Ag₃PO₄ (silver orthophosphate) (P4̄b2) | r2SCAN | net magnetization 0.0 μB/atom
cobalt manganese fluoride (CoMnF₆) (C2) | PBE+U | net magnetization 0.0 μB/atom
NaCa₂SbH₂ (Cmcm) | r2SCAN | net magnetization 0.0 μB/atom
lithium silver antimonide (Li₂AgSb) (F4̄3m) | r2SCAN+rVV10 | net magnetization 0.0 μB/atom
Na-Ba-Nd-Zn compound NaBa₁₁Nd₆Zn₃₆ (Imm2) | r2SCAN (remark: 4f moments left out) | net magnetization 0.0 μB/atom
manganese iron tantalum oxide (Mn₂FeTaO₆) (R3̄) | r2SCAN | net magnetization 0.0 μB/atom
β-VTeO4 (P21/c) | r2SCANh | net magnetization 0.2 μB/atom
radium strontium tin oxide (RaSrSnO₄) (P4/nmm) | r2SCAN | net magnetization 0.0 μB/atom